rhombohedral In₃B₄As₃Sb₄ (R3m) / DFT (PBE) / cell volume per atom: 22.9 Å³ per atom
In4N3Cl3 (Cm) / HSE06@PBE (remark: doubtful: the step to a band edge, which was taken from another method's bands, may not hold here) / calculated band-gap energy: 0.41 eV
beta-Ge₃N₄ (P6₃/m), -0.5% biaxial strain in the (0001) plane / HSE06@PBE / calculated minimum direct band gap: 3.249 eV
orthorhombic MgGeAs₂ (Pna2₁) / GLLB-SC (remark: doubtful) / conduction-band effective mass: 0.12 m0
tetragonal ordered Ga₀.₅Al₀.₅N (P4/mmm), -1% uniaxial strain along [001] / GW (G₀W₀@PBE) / calculated minimum direct band gap: 2.848 eV
ordered W₀.₅Mo₀.₅O₃, 2D sheet / DFT (PBEsol) / calculated band-gap energy: 1.12 eV
6H-BaTiO₃ / HSE06+D3(BJ)-ATM / calculated minimum direct band gap: 3.264 eV; vs experiment: BaTiO3 (tetragonal, P4mm): smallest direct gap 3.05 eV (single crystal, 298 K, from k^2 extrapolation, optical absorption edge)
Ca3MnReSe7 (I4mm) / DFT (PBEsol) / ΔHf: -0.82 eV/atom
trigonal AuCuCl₂ (P3m1) / WC / ΔHf: -0.11 eV/atom
trigonal TiMoCN (P3m1) / DFT (LDA) / ΔHf: -0.97 eV/atom
monoclinic PbCd₅Se₅Te (Cm) / PET-MAD-S 1.6 (machine-learned potential) / lowest optical phonon frequency at Γ (imaginary shown as negative): 16.42 cm-1
monoclinic MnZnS₂ (Cm), -0.5% biaxial strain in the (001) plane / DFT (PBEsol) / net spin moment: 0.00 μB/atom